Calculated properties

[PBE+D3] ordered Cd₀.₅Zn₀.₅Te [P3m1], (112̄0) surface, slab thickness = 9.0 Å: ionization potential = 5.39 eV
[r2SCAN] KO3Br, (11-20) film, about 12 Å thick: ionization potential = 6.76 eV
[revTPSS] Sc₄YN₅ [Immm], (010) surface, slab thickness = 6.9 Å: ionization potential = 3.35 eV
[r²SCAN+rVV10] BSb (boron antimonide) [F4̄3m], (110) surface, slab thickness = 9.3 Å: ionization potential = 4.89 eV